First-principles data

Compound	Space group	System	Method	Remark	Result
MnAu7	I4/mmm	-	r2SCAN	-	density of states within about 0.4 eV of the Fermi level 0.317 states/eV per atom; highest zone-centre vibration of the computed cell 151.7 cm⁻¹; largest spin moment on one atom 4.511 μB
Cu2CdSiS2Se2	Fmm2	-	r2SCAN	-	volume 20.7 Å³ per atom
ordered Zr0.5Ti0.5N	P-6	-	WC	-	density of states within about 0.4 eV of the Fermi level 0.590 states/eV per atom
Ca2Sc2O5	P4/mmm	-	rigid-ion Morse (force field)	without LO-TO splitting	top optical phonon 885 cm⁻¹
Ba4AsSe2Br	P2/m	fixed Ba4AsSe2Cl cell	DSH	-	theoretical smallest direct gap 1.499 eV
Sc3IrPt2	C2/m	-	PET-OMAD-S (machine-learned potential)	-	volume 16.9 Å³ per atom
Mg3CdSe2Te2	R3m	-	PET-MAD-S 1.6 (machine-learned potential)	-	bulk modulus 41 GPa
Sn3As2Se6	P-3	-	PET-OMat-S (machine-learned potential)	-	shear modulus (Hill average) 11.91 GPa; Young's modulus (Hill average) 31.69 GPa; elastic constant C11 46.54 GPa; elastic constant C12 27.34 GPa; elastic constant C13 23.78 GPa; elastic constant C33 39.49 GPa
ZrTa2NbB4	Pmm2	-	PBEsol	-	energy of formation -0.83 eV per atom
La3MnSb	P4mm	-	optB88-vdW	-	volume 28.8 Å³ per atom
Fe3GaSi2	P6/mmm	+0.8% biaxial strain in the (0001) plane	HSE03	-	theoretical band gap 0.00 eV
Mo4C3	Cmmm	-	PET-MAD-S 1.6 (machine-learned potential)	-	lowest optical phonon at the zone centre (negative if imaginary) 81.18 cm⁻¹
ordered Ga1.5Al0.5NAs	Cmm2	-	PBEsol	without LO-TO splitting	top optical phonon 533 cm⁻¹
I8BrCl3	P1	-	PET-OMat-S+D3(BJ) (machine-learned potential)	-	energy of formation -0.53 eV per atom
Mo2GaC MAX phase	P63/mmc	uniaxial strain ε = +1% along [1-100]	AM05	-	density of states within about 0.2 eV of the Fermi level 0.555 states/eV per atom; energy relative to the unstrained cell 0.840 meV/atom; uniaxial stress, positive in tension 2.256 GPa
TaNi2Ga	P4/mmm	-	PBEsol	-	lowest optical phonon at the zone centre (negative if imaginary) 126.0 cm⁻¹; resistivity from phonons at 300 K (in the basal plane) 11.98 μΩ cm; resistivity from phonons at 300 K (along c) 14.66 μΩ cm; electron-phonon coupling constant λ 0.423; electrons' mean free path at 300 K 7.075 nm